Computed values

Y$_{2}$O$_{2}$BrCl (P4mm) by DFT (PBE) (remark: doubtful: the cell and its end members may not have kept one structure) -> mixing enthalpy with respect to P4/nmm YOCl and P4/nmm YOBr 3.130 meV per atom
Y4O4Br3Cl (I4mm) by DFT (PBE) (remark: doubtful: the cell and its end members may not have kept one structure) -> mixing enthalpy with respect to P4/nmm YOCl and P4/nmm YOBr 1.211 meV per atom